Within PBEsol + spin-orbit coupling, Pt5InSi in P4/mmm, tetragonal is found to have a Drude plasma energy of 3.8 eV, a r.m.s. band velocity at the Fermi level of 0.42 ×10⁶ m/s, an Allen–Dynes logarithmically averaged phonon energy of 11 meV, an Allen–Dynes root-mean-square phonon frequency ω2 of 15 meV, a product λ⟨ω²⟩ of electron-phonon coupling strength and mean-square phonon energy of 68 meV² and a phonon energy at which the cumulative electron-phonon coupling λ(ω) reaches half its total of 10 meV.
La2Ru5Ga9 in I4/mmm, tetragonal was studied in r2SCAN, where its Drude plasma energy equals 2.3 eV, its r.m.s. band velocity at the Fermi level equals 0.36 ×10⁶ m/s, its D(EF) including both spins equals 0.26 per eV per atom, its λ equals 0.22, its electron-phonon coupling parameter for transport equals 0.22 and its λtr-weighted median phonon energy equals 17 meV.